According to GW (G0W0@PBE), 2H-SiC (-1.2% (10-10) biaxial strain) has a calculated min. direct gap of 4.940 eV. When unstrained SiC (cubic, F-43m) is measured, the smallest direct gap is 6.0 eV (300 K).
At the PBE0@PBE level, a freestanding sheet of InSe (-1.2% in-plane uniaxial strain perpendicular to the shortest lattice vector) shows a calculated min. direct gap of 2.921 eV.
At the DFT-PBEsol level, CsAlO2 (Fd-3m) ((001) in-plane biaxial strain of +2%, no out-of-plane cell relaxation) shows a calculated min. direct gap of 4.047 eV.
According to TPSS, ordered Sc0.75In0.25N (Cmmm) has a calculated min. direct gap of 0.761 eV.
At the HSE06@PBE level, Y3Si6N11 (P4bm) (+3% (001) biaxial strain) shows a calculated min. direct gap of 4.520 eV.
According to HSE06@PBE, ordered InGa0.5Al0.5O3 (R3) (-4.5% (0001) biaxial strain) has a calculated min. direct gap of 4.118 eV.
At the DFT-r2SCAN level, Na3AsS4 (P-43m) (on the lattice of Na3TaS4) shows a calculated min. direct gap of 3.191 eV.
According to r²SCAN+rVV10, ordered Hf0.5Zr0.5SSe (P-3m1) (uniaxially strained by +3% along [1-100]) has a calculated min. direct gap of 0.867 eV.
At the HSE06@PBE level, ordered W0.5Mo0.5O2 (P-6m2) (-3% (0001) biaxial strain) shows a calculated min. direct gap of 2.278 eV.
At the PBE+D3(BJ) level, CuInBr4 (C2/m) (under an applied pressure of 2 GPa) shows a calculated min. direct gap of 0.545 eV.
At the HSE06@PBE level, ordered Mg0.4Zn0.6O (Cm) (uniaxially strained by +1.5% along [100]) shows a calculated min. direct gap of 3.450 eV. Measurements on Mg0.4Zn0.6O (alloy, wurtzite, P63mc) find an optical gap of 4.35 eV (film, 298 K, approximate, excitonic absorption edge, barrier layers, optical transmittance).
According to PBE0@PBE, Li2TaSbO6 (R3) has a calculated min. direct gap of 6.090 eV.
At the rSCAN level, KNbSe3 (R3m) (under an applied pressure of 3 GPa) (remark: doubtful: the gap is so narrow that the bands may be crossed or inverted) shows a calculated min. direct gap of 0.811 eV.
According to DFT-HSE06, ordered Hf0.75Zr0.25S1.25Se0.75 (Pm) (uniaxially strained by +4.5% along [100]) has a calculated min. direct gap of 1.221 eV.
At the DFT-HSE06 level, Ruddlesden-Popper Sr2TiO4 (under an applied pressure of 5 GPa) shows a calculated min. direct gap of 3.644 eV.
At the GFN1-xTB (tight binding) level, ordered Ge0.2Si0.8C (R3m) (at the lattice parameters of SnSi4C5) shows a calculated min. direct gap of 3.152 eV.